compound	space group	case	functional	result
Pb4SSe2Te	R3m	+1% biaxial strain in the (0001) plane	LAK	CBM effective mass 0.18 m_0
YAlN2	P4/mmm	-	PET-MAD-S 1.6 (machine-learned potential)	incompressibility 175 GPa
Nb3TiO8	Immm	-2% isotropic strain within the (001) plane	r2SCAN meta-GGA	calculated energy gap 0.00 eV
Al2YTiO6	P4/mmm	-	DFT (PBEsol)	magnetization M 0.10 μ_B/atom
Ba2TiSnO6	Fm-3m	-	DFT (PBE)	incompressibility 148 GPa
Sn2GeSiO8	C2/m	-	HSE06@PBE	calculated E_g^dir 3.583 eV
Mn2CaSb2	P-3m1	P = 6 GPa	SevenNet-l3i5 (machine-learned potential)	V/N 20.7 Å^3/atom
CaLi4N2	I41/amd	-	PBE+D3(BJ)	direction-averaged hole mass m_h (harmonic mean) 3.295 m_0